With PBEsol with the coupling to phonons, we obtain for CaAcRh4 (F-43m, cubic) a Sommerfeld coefficient of 15.53 mJ/(mol K²).
With PBEsol with the coupling to phonons, we obtain for B19 MoRh (Pmma) a Sommerfeld coefficient of 5.18 mJ/(mol K²).
With PBEsol with the coupling to phonons, we obtain for PdH (P42/mmc) a Sommerfeld coefficient of 1.86 mJ/(mol K²).
With PBEsol with the coupling to phonons, we obtain for YAu2Cd (Fm-3m, cubic) a Sommerfeld coefficient of 8.51 mJ/(mol K²).
Calculations on La2BeN2 (I4/mmm, tetragonal) with PBEsol with the coupling to phonons yield a Sommerfeld coefficient of 10.53 mJ/(mol K²).
Calculations on TiReTc2 (I4/mmm, tetragonal) with PBEsol with the coupling to phonons yield a Sommerfeld coefficient of 13.60 mJ/(mol K²).
With PBEsol with the coupling to phonons, we obtain for CaLaSi4 (I-4m2, tetragonal) a Sommerfeld coefficient of 8.13 mJ/(mol K²).
Calculations on NbRu2Zn (Fm-3m, cubic) with PBEsol with the coupling to phonons yield a Sommerfeld coefficient of 13.11 mJ/(mol K²).